Computed values

[LAK] lithium nitride hydride in I4_1/a, (110)-oriented surface, film 6.8 angstroms in thickness: CBM depth below vacuum = 1.57 eV
[PBE+D3(BJ)] CsICl2 in R-3m, (11-20) surface, 15.0 Å film: CBM depth below vacuum = 3.64 eV